When an isolated sheet of ordered PdPtTe1.5Se0.5S2 is calculated with PBEsol, the energy of mixing from PdPtSe2S2 and PdPtTe2S2 as such sheets is -1.878 meV/atom.

We ran PBEsol on an isolated sheet of ordered PdPtTe0.5Se1.5S2 and found that its energy of mixing from PdPtSe2S2 and PdPtTe2S2 as such sheets is -1.906 meV/atom.